First-principles data

## clean anatase-TiO₂(101) slab, surface Ti atom (bonded to 5 O, and to O of the adsorbate; 0.7 Å below the adsorbate-free surface's top heavy atom) beside the adsorbed product of the step MoO2Cl2 → MoO2Cl* + Cl*, adsorption density 0.86 nm⁻²
r²SCAN ΔSCF on r²SCAN+rVV10 geometries results
remark: its lab check passed, but had no case like this; the product may have lower forms; less sure for a transition metal in a compound
Ti 2p3/2 core-level shift with respect to the substrate line: -0.03 eV
initial-state component of the Ti 2p3/2 binding energy shift with respect to the substrate line: -0.17 eV
final-state component of the Ti 2p3/2 CLS (referenced to the substrate line): 0.14 eV

## rhombohedral LaAlO3 (space group R-3c), N on O's site, in its lowest form at each charge
DFT-HSE06 results
remark: rough, as the host's stress is far from linear; not checked against measurements
formation energy relative to the unstrained crystal at -1.5% hydrostatic volume strain, charge +3, Fermi energy at the valence band edge: 256 meV
formation energy relative to the unstrained crystal at +1.5% hydrostatic volume strain, charge +3, Fermi energy at the valence band edge: -258 meV
change in defect formation energy at +2% biaxial strain in the (001) plane for charge state +3, with the Fermi level at the VBM: -402 meV
E_form(ε = -1%) − E_form(ε = 0), uniaxial σ ∥ [100], q = +3, EF = EV, lowest-energy orientation: 260 meV
E_form(ε = +1%) − E_form(ε = 0), uniaxial σ ∥ [100], q = +3, EF = EV, lowest-energy orientation: -2 meV

## aqueous conversion of [Fe(CN)3(H2O)3] (octahedral, doublet, ligand bound by 3 C) to [Fe(CN)3(H2O)3] (octahedral, sextet, ligand bound by 3 C), ligand, in any protonation state: cyanide
r²SCAN-D4/SMD//B3LYP-D4 with no outer waters results
remark: not checked against measurements
standard Gibbs free energy change at 25 °C: 63.1 kJ/mol

## COH(a) → CO(a) + H(a) on the Al-terminated (110) face of Al₃Ti
optB88-vdW//rev-vdW-DF2 results
remark: not checked against measurements
surface reaction energy ΔE, each adsorbate in its own cell: -0.78 eV